Simulation summary

1. a-SiO2 with an OH site density of 4.1 sites/nm², RuO4 adsorbed on a full inhibitor layer of butylphosphonic acid (bound by BuPO3H2 + OH* → PC4H10O3* + H2O; 3.4 per nm²), less one molecule per cell,, 1.45 nm² cell: HSE06-D3(BJ)//r2SCAN+rVV10 (remark: not checked against measurements; one patch of a glass that a learned potential made; the slab has a lower form) molecular adsorption energy (negative if bound) -0.69 eV